Simulation summary

At the PBEsol on r2SCAN geometries level, dissolved La in RuSi [Pm-3m] (rich limits set by the pure elements or spontaneous vacancies, ignoring other compounds) (remark: the same calculation in r2SCAN missed its lab check) shows an equilibrium activation energy of diffusion by Si vacancies, from its most stable site (Ru-rich) of 1.58 eV and an equilibrium activation energy of diffusion by Si vacancies, from its most stable site (Si-rich) of 2.50 eV.
At the rev-vdW-DF2 level, the decomposition of surface-bound CCHCHCHCO to surface-bound CCHCHCHC and oxygen adatom on Ir(100) shows a C-O distance in the transition state (breaking bond) of 1.99 Å, a magnitude of the transition state's imaginary frequency (rigid slab) of 391 cm-1, a net Bader charge on the adsorbate in the transition state of -1.17 e and a zero-point correction to the forward barrier of -0.02 eV.
According to HSE06 on r2SCAN geometries, an O atom (bonded to 2 In and 2 Zn at 1.90 to 2.42 Å) in amorphous In-Zn mixed oxide with a molar In-to-Zn ratio of 1:2 (pristine, quenched model 7) (remark: such values missed their lab check; a learned potential made the glass) has a quadrupole coupling C_Q of ¹⁷O of -2.38 MHz.
According to DD-RSH-CAM, a Sb substitutional on Se in Ge₄SeS₃ [#2] (atomically ordered alloy) has a distance from the Sb atom to its nearest neighbour, S (charge +1) of 2.60 Å, a displacement of the Sb atom from the lattice site (charge +1) of 0.63 Å, a distance from the Sb atom to its nearest neighbour, Ge (charge 0) of 2.70 Å, a displacement of the Sb atom from the lattice site (charge 0) of 0.06 Å, a distance from the Sb atom to its nearest neighbour, Ge (charge -1) of 2.68 Å and a displacement of the Sb atom from the lattice site (charge -1) of 0.16 Å.
According to LAK on r2SCAN geometries, an In atom (neighbours O at 2.10, 2.13, 2.16, 2.25 and 2.39 Å; nearest metal Zn at 3.19 Å; 3.67 Å from the defect) at an O vacancy (charge +1; the missing O was bonded to 1 In, 1 Ga and 2 Zn; nearest metals Ga at 2.0 Å, In at 2.1 Å, Zn at 2.7 Å, Zn at 2.8 Å and In at 3.3 Å) in low-density a-InGaZnO₄ (ρ = 4.75 g/cm³) (remark: not checked against measurements; a learned potential made the glass; the isotropic part lacks core polarization; this form is never the stable one in HSE06) has an isotropic ¹¹⁵In hyperfine coupling of 696 MHz, a principal ¹¹⁵In hyperfine value (smallest in size) of 663 MHz, a principal ¹¹⁵In hyperfine value (middle in size) of 667 MHz and a principal ¹¹⁵In hyperfine value (largest in size) of 756 MHz.
According to LAK on r2SCAN geometries, an O atom (bonded to 3 In and 1 Zn; to 3 In and 2 Zn without the defect; 3.38 Å from the defect) at interstitial H (charge -1; as a hydroxyl; nearest metals Zn at 2.5 Å, In at 2.5 Å, In at 2.7 Å, In at 2.8 Å and In at 3.0 Å) in a-In–Ga–Zn–O with cation ratio In:Ga:Zn = 4:1:1 (remark: such values missed their lab check; a learned potential made the glass; metals trap two of the electrons, and in HSE06 such forms are almost never as stable as charge +1; includes a lasting rearrangement of the glass) has a quadrupole coupling C_Q of ¹⁷O of 1.75 MHz.
According to a mean-field microkinetic model on r2SCAN+rVV10//rev-vdW-DF2 (worse than guessing on published processes), thermal atomic layer deposition of Mo₅Si₃ from MoF₅ followed by SiH₂Cl₂ on the Si-terminated Mo₅Si₃(110) surface (doses: 10 Pa for 2 s then 100 Pa for 10 s, with 5 s purges) (remark: this model missed its lab check; growth from the precursor alone may be false; some by-products' volatility is assumed; saturation is unsure, as dense layers rebuild the surface; no growth of Mo5Si3; that may be false, as this functional puts deposition too far uphill) has a net Mo growth per cycle (100 °C) of 0.00 atoms/nm² and a net Si growth per cycle (100 °C) of 0.00 atoms/nm².
According to ωB97M-V//ωB97X-D3(BJ), the gas-phase formation of CrO₂(SiCl₃)Cl and SiCl₄ from CrO₂Cl₂ and Si₂Cl₆ by silylation (remark: not checked against measurements) has an activation enthalpy at 298 K (from separated reactants, singlet path) of 216.1 kJ/mol.
According to HSE06 on r2SCAN geometries, an O atom (bonded to 1 In and 2 Ga at 1.82 to 2.14 Å) (the lower in coupling of 2 such) in amorphous In-Ga mixed oxide with a molar In-to-Ga ratio of 1:5 (pristine, quenched model 6) (remark: such values missed their lab check; a learned potential made the glass) has a quadrupole coupling C_Q of ¹⁷O of 5.45 MHz.
At the PBEsol on rescaled r2SCAN geometries level, a free-standing 3.11 nm thick (0001) film of Pt₂Al₃ [#164] (30-atomic-layer slab, both surfaces Al-terminated, unrelaxed spacing of 0.97 Å to the subsurface Pt layer, T = 300 K, transport along [11̄00]) (remark: not checked against measurements) shows a ballistic conductance per width of 19.3 G₀/nm, a ballistic conductance per cross-sectional area of 0.481 ×10¹⁵ S/m², a ratio to the bulk's ballistic conductance per area of 0.989 and a ratio to the bulk's conductivity (at the same constant relaxation time) of 0.923.
According to DD-r2SCAN, Cr on Ge's site in rutile GeO2 [P42/mnm] (net spin 1 μB at charge +1 and 2 μB at charge 0) has a transition level above valence band (+1/0) of 0.39 eV and a transition level below conduction band (+1/0) of 4.61 eV.
At the r2SCAN on HSE06 geometries level, Cu at a substitutional site in diamond-cubic germanium (at the measured lattice, charge -2, spin 1/2, about Cs symmetry, nucleus: Ge with 1 Cu at 2.35 Å and 3 Ge at 2.44 to 2.46 Å, with the most spin) (remark: probably depends on the cell's size; sensitive to the k-mesh) shows a net spin on the atom (in its Voronoi cell) of 0.152 electrons.
At the DD-PBE0 on HSE06 geometries level, a complex of an Al substitutional on Si and an Al substitutional on Si in zinc-blende silicon carbide (3C polytype, charge -1, spin 1/2, about C2v symmetry, nucleus: C with 2 Si at 1.83 Å and 2 Al at 2.01 Å, with the most spin) shows an isotropic ¹³C hyperfine coupling a of 21.9 MHz, an axial ¹³C hyperfine coupling b (A∥ = a + 2b) of 35.2 MHz and a net spin on the atom (in its Voronoi cell) of 0.362 electrons.
At the binary-encounter-Bethe (BEB) theory on G0W0 levels//ωB97X-D3(BJ) level, gaseous SiH(OH)2 (name: hydridodihydroxosilicon) (remark: this method missed its lab check) shows a peak total electron-impact ionization cross section of 7.44 Å².
According to PBEsol on r2SCAN geometries, dissolved Sn in molybdenum phosphide (MoP) [#187] (rich limits from the elemental reference phases or the onset of spontaneous vacancy formation, neglecting secondary compound phases) (remark: the same calculation in r2SCAN missed its lab check) has an equilibrium activation energy of diffusion by P vacancies, from its most stable site (Mo-rich) of 3.77 eV and an equilibrium activation energy of diffusion by P vacancies, from its most stable site (P-rich) of 5.30 eV.
According to r2SCAN molecular dynamics, the recoil ejection of HfCl4 from the surface of a-HfO₂ dosed with 7.5 HCl per nm², starting from the bare surface (recoil of 4.046 eV along the outward normal given to the entire HfCl₄ group with the ligands it shares with neighbours, 2 Hf–Cl and 2 Cl–Hf surface bonds, Hf 2.09 Å beneath the top atom, cell area 1.19 nm², 0 K, one trajectory) (remark: may be off, as the trajectory didn't conserve energy well; a learned potential made the glass) has a kinetic energy of the HfCl4 along the normal (at 34.3 fs) of 3.09 eV, a kinetic energy of the HfCl4 along the normal (at 74.8 fs) of 2.03 eV, a kinetic energy of the HfCl4 along the normal (at 125.8 fs) of 1.29 eV, a kinetic energy of the HfCl4 along the normal (at 188.8 fs) of 0.81 eV, a kinetic energy of the HfCl4 along the normal (at 272.8 fs) of 0.38 eV and a kinetic energy of the HfCl4 along the normal (at 397.3 fs) of 0.29 eV.
According to r2SCAN ΔSCF on r2SCAN+rVV10 geometries, a surface Ga atom (bonded to 5 O; 1.7 Å below the adsorbate-free surface's top heavy atom) beside intact adsorbed hexafluoroacetylacetone (enol) on clean β-Ga₂O₃(010) surface (coverage = 0.73/nm2) (remark: its lab check passed, but had no case like this; the surface is metastable, as it has a lower form; its calibration, in a metal, may not carry over; at best metastable, as a reacted form is lower; a bond of the surface opens) has a core-level Ga 2p3/2 binding energy (from the vacuum level of the adsorbate-free surface, calibrated to one measured line) of 1123.14 eV.
At the RPBE//r2SCAN+rVV10 level, the etch step (*O)2SiF2 + HF(g) + NH3(g) → (*O)SiF3 + *OH + NH3(g) (HF breaking the Si-O back bond, with NH3 as the proton's relay; once the site has reacted with 1 HF) on α-quartz SiO₂(101̄0) with 7.6 vicinal silanols per nm² (in-plane cell area of 1.31 nm²) (remark: r2SCAN+rVV10 missed its lab check on barriers; a lower path may exist) shows a transition-state energy (relative to the separated reactants) of 0.19 eV and a reverse barrier (from the adsorbed products) of 0.15 eV.
According to r2SCAN + T-matrix and Boltzmann transport, a Mo substitutional on Al in wurtzite aluminum nitride [#186] (charge state -1, 4 unpaired electrons, free-carrier scattering neglected, defect concentration 1 × 10²⁰ cm⁻³) (remark: this method missed its lab check on dopants that give free carriers; the defect's scattering is probably a little low; leaves out scattering by the defect's spin or reorientation; rough, as an atom is too loosely held to be harmonic) has a mean phonon-defect scattering rate (2 THz) of 10 ns⁻¹, a mean phonon-defect scattering rate (3 THz) of 250 ns⁻¹, a mean phonon-defect scattering rate (4 THz) of 170 ns⁻¹, a mean phonon-defect scattering rate (6 THz) of 90 ns⁻¹, a mean phonon-defect scattering rate (8 THz) of 120 ns⁻¹ and a mean phonon-defect scattering rate (12 THz) of 130 ns⁻¹.
At the HISS + transition-state theory with a kT/h prefactor level, a Ge dangling bond (backed by two Ge and one Si) near the interface of SiO2 on relaxed Si0.25Ge0.75(001) (0.5 Å into the Si0.25Ge0.75 from interface 2, total charge +1, reaction: Ge-H → bare Ge + H in a nearby bond) (remark: one path at one site in one model; more than one step, with one saddle converged; a carrier stays in the bands, so the reacting atoms have another charge; the same calculation in HSE06 missed its lab check) shows a log10 of the zero-point-corrected forward rate per second (at 125 °C) of -16.4, a log10 of the zero-point-corrected forward rate per second (at 400 °C) of -4.2, a log10 of the zero-point-corrected reverse rate per second (at 125 °C) of 3.5 and a log10 of the zero-point-corrected reverse rate per second (at 400 °C) of 7.6.
According to r2SCAN meta-GGA, an O atom (bonded to 2 Ga and 1 Zn; to 2 Ga and 2 Zn without the defect; 2.68 Å from the defect) at interstitial H (charge +1; as a hydroxyl; nearest metals Zn at 2.3 Å, Zn at 2.4 Å, Zn at 2.4 Å, Zn at 2.6 Å and Ga at 3.6 Å) in amorphous Ga-Zn mixed oxide with a molar Ga-to-Zn ratio of 1:1 (remark: not checked against measurements; a learned potential made the glass; without the cell's charged background, about 0.2 eV higher per unit of positive charge; with the core hole its sign may differ) has an initial-state O 1s binding-energy shift (relative to its element's mean in the defect-free film) of -0.04 eV and an initial-state O 1s binding-energy shift (relative to the same atom without the defect) of -0.24 eV.
According to r2SCAN with half a core hole, an O atom (neighbours In at 2.08 Å (which has 6 O), In at 2.11 Å (6 O), In at 2.16 Å (5 O)) in amorphous In-Zn mixed oxide with a molar In-to-Zn ratio of 1:1 (melt-quench model no. 7, without defects, 1 eV smearing, energy calibration from the experimental ZnO peak position) (remark: not checked against measurements; a learned potential made the glass) has a peak cross-section of the O K-edge absorption (1st of 5 peaks) of 1.01 Mb, a peak cross-section of the O K-edge absorption (2nd of 5 peaks) of 0.84 Mb, a peak cross-section of the O K-edge absorption (3rd of 5 peaks) of 0.69 Mb, a peak cross-section of the O K-edge absorption (4th of 5 peaks) of 0.86 Mb and a peak cross-section of the O K-edge absorption (5th of 5 peaks) of 0.39 Mb.
At the r2SCAN meta-GGA level, an In atom (bonded to 5 O; 3.64 Å from the defect) at an O vacancy (charge +2; the missing O was bonded to 2 In and 1 Ga; nearest metals Ga at 2.1 Å, In at 2.3 Å, In at 2.4 Å, In at 3.4 Å and In at 3.6 Å) in amorphous In-Ga mixed oxide with a molar In-to-Ga ratio of 2:1 (remark: such values missed their lab check, which had only other elements; a learned potential made the glass) shows a quadrupole coupling C_Q of ¹¹⁵In of -271 MHz and a field-gradient asymmetry η of 0.79.
At the r2SCAN on HSE06 geometries level, Ga on Zr's site next to a vacancy of O in monoclinic ZrO2 [P21/c] (charge -2, spin 1/2, on the O site with 3 Zr at a mean 2.09 Å, about C1 symmetry, nucleus: Zr with 7 O at 2.04 to 2.27 Å, 3.46 Å from the atom with the most spin) shows a net spin on the atom (in its Voronoi cell) of 0.015 electrons.